compound; system; theory; remark; solute binding energy relative to a substitutional site in bulk CoSi2, negative if bound [eV]
B substituting for Si at the Σ9 (221)[1-10] symmetric tilt grain boundary in fluorite CoSi2; substitutional at a Si site 2.0 Å from the GB plane, one solute per 1.27 nm²; r²SCAN; not checked against measurements; -1.17